DFT results

According to transition-state theory on ωB97M-V//r2SCAN+rVV10, the reaction OH* + EtOH → OEt* + H2O (EtOH = ethanol) on amorphous Ta2O5 with 4.7 OH per nm² (1.27 nm² cell, gas at 10 Pa) (remark: r2SCAN+rVV10 missed its lab check on sticking probabilities; one patch of a glass that a learned potential made; the slab has a lower form) has a kB T² d ln k/dT for the reaction from the adsorbed state at 250 °C of 0.75 eV, a log10[k(250 °C)/s⁻¹] for the adsorbed precursor state reacting of 5.3, a decadic logarithm of the reverse reaction rate constant, k in s⁻¹, at 250 °C of 7.7 and a base-10 logarithm of the reactive sticking coefficient, 250 °C of -0.9.

At the scalar-relativistic Hartree-Fock level, a neutral O atom interacting with a neutral Cd atom in vacuum (zero of energy at infinitely separated atoms, lowest electronic state obtained) (remark: not checked against measurements) shows a two-body interaction energy at 1.1 Å separation of 36.94 eV, a two-body interaction energy at 1.2 Å separation of 23.52 eV, a two-body interaction energy at 1.3 Å separation of 14.94 eV, a two-body interaction energy at 1.4 Å separation of 9.300 eV, a two-body interaction energy at 1.5 Å separation of 5.671 eV and a two-body interaction energy at 1.6 Å separation of 3.405 eV.

According to scalar-relativistic CCSD(T), a neutral La atom interacting with a neutral Lu atom in vacuum (zero of energy at infinitely separated atoms, lowest electronic state obtained) (remark: not checked against measurements) has a two-body interaction energy at 0.6 Å separation of 2259.1 eV, a two-body interaction energy at 0.7 Å separation of 1282.6 eV, a two-body interaction energy at 0.8 Å separation of 758.2 eV, a two-body interaction energy at 0.9 Å separation of 467.7 eV, a two-body interaction energy at 1 Å separation of 297.3 eV and a two-body interaction energy at 1.1 Å separation of 191.8 eV.

According to transition-state theory on rev-vdW-DF2//r2SCAN+rVV10, bis(ethylcyclopentadienyl)ruthenium adsorbed on a full inhibitor layer of acetylacetone (enol) (bound by Hacac → C5H7O2* + ½ H2; 2.5 per nm²) on bare Ru(0001) slab (surface cell area 1.57 nm², p = 10 Pa) (remark: not checked against measurements; with estimated vibrations) has a log10(θ) at adsorption-desorption equilibrium for the intact molecule, 250 °C, reactions ignored of -7.1.

According to one-shot HSE06 on r2SCAN+rVV10 orbitals and geometries, a free-standing brookite TiO2(210) slab with 5 cation layers (hkl relative to a 9.2 Å × 5.4 Å × 5.1 Å cell, unpassivated) (remark: not checked against measurements) has an E_surf (mean of both faces) of 0.8 J/m2.

At the rev-vdW-DF2 level, Ta(CH3)3Cl2* + SiCl3* → Ta(CH3)3Cl* + SiCl4* on TaSi2(10-12) (Si termination) (remark: this method puts whole depositions too far uphill) shows a surface reaction energy ΔE, each adsorbate in its own cell of 0.93 eV.

At the RPBE//r2SCAN+rVV10 level, the reaction CoCp(CO)2 → Co(C5H5)(CO)* + CO* (dissociative adsorption) on uncovered Mo(110) surface (1.12 nm² supercell) (remark: not checked against measurements) shows an adsorption energy before reaction, E(adsorbed) − E(separated) of -2.06 eV, an energy of the product relative to the separated reactants of -2.25 eV and an energy of the product at the best site found, relative to the separated reactants of -2.48 eV.

At the RPBE on rescaled r2SCAN geometries level, cleavage fracture on (0001) planes in bismuth (space group R-3m) (A7 lattice, split between adjacent planes of atoms spaced 2.53 Å apart) (remark: not checked against measurements) shows a Griffith work of fracture after relaxation in a 1×1 in-plane cell (both fracture surfaces together) of 0.114 J/m2, an unrelaxed cleavage energy (total for both faces) of 0.116 J/m2 and a maximum traction under rigid separation (estimated at the r2SCAN peak-traction opening) of 0.82 GPa.